Computed values

Within r²SCAN+rVV10, PtSe₂Tl₆ (R-3) is found to have a net spin moment of 0.00 Bohr magnetons per atom.